Computed values

The (11-20) face of nickel boride (NiB4) (R-3m) (d_slab = 7.2 Å) was studied in PET-OMat-S (machine-learned potential), where its surface energy equals 2.0 J/m². Within r²SCAN+SOC, intermetallic Sr9YAg4Zn2 (Cm) (mid pair) is found to have a density of states within about 0.4 eV of the Fermi level of 0.828 states/eV per atom. Cl substituting for O in Ba2SrRuO6 (R-3) (1 in 24) was studied in HISS (remark: not the ground state), where its net spin moment of the cell equals 9 μB and its largest spin moment on one atom equals 1.935 μB. Y3Sc2InN6 (C2/m) was studied in GGA-PBEsol, where its formation energy equals -1.5 eV per atom.